Simulation summary

When V_O in amorphous In-Ga-Zn-O (In:Ga:Zn = 1:3:2 at. ratio) (EF at CBM, ½O₂ as reference state, 168-atom structure no. 5) is calculated with HISS (remark: a learned potential made the glass; not checked against measurements), the formation plus migration energy for long-range diffusion, from the lowest-energy site, charge state +2 is 5.46 eV.